According to TASK, an N dangling bond (backed by two Si) with Se in place of the N near the interface of Si3N4 on the polar faces of GaN (2.5 Å into the amorphous Si3N4 from interface 2, the N face, (000-1), of GaN against Si3N4) (remark: one site in one model; shallow levels aren't counted) has a thermodynamically stable charge state for E<sub>F</sub> at the GaN valence band maximum of 2 e and a stable charge q at the GaN conduction-band edge Fermi level position of 0.00 e.
According to hybrid DFT (HSE06), a missing nitrogen atom with 2 added hydrogen atoms near the GaN(1-100)/SiO<sub>2</sub> interface (0.5 Å into the GaN from interface 1) (remark: one site in one model; shallow levels aren't counted; the passivant doesn't stay bonded at the defect; the defect moves or rebonds away from this site; includes a wider rearrangement of the stack; its depth differs with its charge) has a thermodynamically stable charge state for E<sub>F</sub> at the GaN valence band maximum of 5 e.